Calculated properties

According to vdW-DF3-opt2, the (010) surface of Sr2Cu [C2/m] (8.6 Å film) (remark: doubtful: it includes the strain energy of another functional's geometry) has a surface energy per unit area of 0.60 J/m^2.

According to PBEsol, the (100) surface of Hg3SeTe2 [I-4m2] (6.8 Å film) has a surface energy per unit area of 0.20 J/m^2.

At the HSE06 level, the (100) surface of NaRbS [P4/nmm] (7.0 Å film) shows a surface energy per unit area of 0.39 J/m^2.

According to BLYP, the (110) surface of ZnMgS2 [I-42d] (9.8 Å film) (remark: doubtful: it includes the strain energy of another functional's geometry) has a surface energy per unit area of 0.46 J/m^2.

According to BEEF-vdW, the (0001) surface of Ti3W4 [R-3m] (6.3 Å film) has a surface energy per unit area of 3.30 J/m^2.

At the HSE06 level, the (11-20) surface of rocksaline MoMgN2 (5.8 Å film) (remark: doubtful: it includes the strain energy of another functional's geometry) shows a surface energy per unit area of 3.38 J/m^2.

According to PET-MAD-S 1.6 (machine-learned potential), the (100) surface of BaLi2SiTe4 [I-42m] (7.5 Å film) has a surface energy per unit area of 0.28 J/m^2.

According to r2SCAN+D3(BJ)+SOC, the (001) surface of Mg5YAg6 [P2/m] (21.3 Å film) has a surface energy per unit area of 1.19 J/m^2.

At the SevenNet-l3i5 (machine-learned potential) level, the (101) surface of ZnCu2CaBa2O6 [P4/mmm] (7.3 Å film) shows a surface energy per unit area of 0.53 J/m^2.

According to r2SCAN+SOC, the (110) surface of Mo4BSi [P4/mcc] (8.1 Å film) has a surface energy per unit area of 2.90 J/m^2.

According to r²SCAN, the (001) surface of Zn2V3N [P4_132] (4.9 Å film) has a surface energy per unit area of 2.79 J/m^2.

At the PET-OMat-S (machine-learned potential) level, the (001) surface of VK2Br6 [C2/m] (5.9 Å film) shows a surface energy per unit area of 0.03 J/m^2.

According to MACE-MPA-0 (machine-learned potential), the (100) surface of Cd5S2Se3 [C2] (9.5 Å film) has a surface energy per unit area of 0.57 J/m^2.

At the MACE-MPA-0 (machine-learned potential) level, the (110) surface of AlPdPtMg [F-43m] (13.1 Å film) shows a surface energy per unit area of 1.04 J/m^2.

According to PBEsol, the (110) surface of MnV3 [Fm-3m] (8.2 Å film) has a surface energy per unit area of 3.01 J/m^2.

At the PBEsol level, the (110) surface of Fe8Mn [I4/mmm] (17.7 Å film) shows a surface energy per unit area of 2.95 J/m^2.

According to MEAM (force field), the (101) surface of Al3NiCo2 [P4/mmm] (10.7 Å film) has a surface energy per unit area of 2.06 J/m^2.

At the optB88-vdW level, the (100) surface of IrZrBa [P4/nmm] (9.3 Å film) (remark: doubtful: it includes the strain energy of another functional's geometry) shows a surface energy per unit area of 1.10 J/m^2.

According to optB86b-vdW, the (110) surface of AgAuSb [F-43m] (9.1 Å film) (remark: doubtful: it includes the strain energy of another functional's geometry) has a surface energy per unit area of 0.71 J/m^2.

According to r²SCAN, the (111) surface of L12 Pb3U (10.9 Å film) (remark: not the ground state; doubtful: the cells may be in different spin or electronic states, so their differences needn't come from the stated change) has a surface energy per unit area of 0.17 J/m^2.

According to MACE-MPA-0 (machine-learned potential), the (10-11) surface of Fe3Ge2 [R-3m] (16.7 Å film) has a surface energy per unit area of 1.33 J/m^2.

At the r²SCAN level, the (110) surface of Ag2NaCl3 [I4/mmm] (11.0 Å film) shows a surface energy per unit area of 0.21 J/m^2.

According to r2SCAN+rVV10, the (110) surface of Ti4MnRh3 [P4/mmm] (10.5 Å film) has a surface energy per unit area of 2.50 J/m^2.

According to PET-OMat-S (machine-learned potential), the (110) surface of SnCu2S2Se [Cmc2_1] (5.8 Å film) has a surface energy per unit area of 0.36 J/m^2.

At the LDA level, the (100) surface of Cs2MoOF5 [I4mm] (12.9 Å film) (remark: doubtful: it includes the strain energy of another functional's geometry) shows a surface energy per unit area of 0.18 J/m^2.

At the PBEsol level, the (10-10) surface of In3CuPd2La3 [P-62m] (13.2 Å film) shows a surface energy per unit area of 1.22 J/m^2.

At the HSE06 level, the (10-10) surface of AlCrTaC [P6_3mc] (12.9 Å film) (remark: doubtful: it includes the strain energy of another functional's geometry) shows a surface energy per unit area of 1.35 J/m^2.

At the PBEsol level, the (100) surface of SnCrO4 [I-4m2] (7.6 Å film) shows a surface energy per unit area of 0.77 J/m^2.

According to HISS, the (110) surface of InAu2Sb [P4/mmm] (11.2 Å film) (remark: doubtful: it includes the strain energy of another functional's geometry) has a surface energy per unit area of 0.36 J/m^2.

According to PBEsol, the (110) surface of FeAgCs2Cl6 double perovskite (10.7 Å film) (remark: not the ground state) has a surface energy per unit area of 0.20 J/m^2.

According to PBEsol, the (001) surface of beta-Mn-type Al2Mo3C (3.4 Å film) has a surface energy per unit area of 2.73 J/m^2.

According to r²SCAN, the (001) surface of In4CuAg2 [C2/m] (5.4 Å film) has a surface energy per unit area of 0.65 J/m^2.